Simulation summary

According to DFT-r2SCAN, an added Ni atom in NbB2 (P6/mmm, hexagonal) (having taken the site of one B, which it pushed off) has a magnetic moment on the Ni atom of 0 μB, a relaxation volume of 16.4 Å³ and a closest Ni-B contact of 1.93 angstrom.